DFT results

ZnCl2 (space group I-42d) by HSE06@PBE => computed electronic band gap 5.43 eV